DFT results

According to B2GP-PLYP-D3(BJ)//ωB97X-D3(BJ), the gas-phase dissociation AsCl2(OEt) → AsCl(OEt) + Cl (remark: not checked against measurements) has a bond dissociation energy at 0 K of 3.36 eV.
According to PBEsol + non-self-consistent spin-orbit coupling on rescaled r²SCAN geometries, a freestanding 4.93 nm (0001) film of MoP in P$\bar{6}$m2, no. 187 (31 atomic layers, symmetric Mo termination) has a density of states at the Fermi level of 0.461 states/(eV atom).
According to DFT-r2SCAN, a C dangling bond (backed by three C, a C on a Si site of the top layer) with added F near the interface of SiO2 on the polar faces of 4H-SiC (model 4) (1.1 Å inside 4H-SiC from interface 1, SiO$_{2}$/4H-SiC on the (0001) Si face) (remark: one site in one model; shallow levels aren't counted; a lower structure may be missing) has a stable charge across the gap of 4H-SiC of 0.00 e.
According to transition-state theory on r²SCAN+rVV10, the reaction [C2H3O2]* + Hf(NEtMe)4 → NEtMe* + [C2H3O2]Hf(NEtMe)3* (Hf(NEtMe)4 = tetrakis(ethylmethylamido)hafnium) at a full inhibitor layer of acetic acid (bound by AcOH → C2H3O2* + ½ H2; 6.7 per nm²), less one molecule per cell, on bare Cu(111) surface (lateral cell area 1.48 nm², under 10 Pa of gas) (remark: not checked against measurements; an unconfirmed saddle; with estimated vibrations) has a log10 of the prefactor of the reaction from the adsorbed state in s⁻¹ (250 °C) of 12.4 and a log10 of the rate constant of the reaction from the adsorbed state in s⁻¹ (250 °C) of -1.6.